Calculated properties

crystal  symmetry  system  theory  remark  result
Ta2NbVO10 (tantalum niobium vanadium oxide)  Amm2  point defect Nb_Ta^× (site 1 of 2), relative to the pure elements, supercell of 28 atoms  r²SCAN+D3(BJ)-ATM  -  defect formation energy 0.6 eV
CsUAuSe3 (cesium uranium gold selenide)  Cmcm  (110) surface plane, thickness t = 4.0 Å  r²SCAN  doubtful: it includes the strain energy of another functional's geometry  surface energy 0.5 J m-2
AlSCl  P21/m  point defect Zn_Al, 1/8 substitution  B3LYP  -  theoretical largest gap near EF 3.893 eV; theoretical gap between the highest occupied and lowest unoccupied levels 1.291 eV; net spin magnetisation per cell 1 μB; highest spin moment of any atom 0.389 μB
Mn5Si3-type pentaniobium trisilicide  -  -  r²SCAN-L  -  density of states within about 0.4 eV of the Fermi energy 0.706 states/eV per atom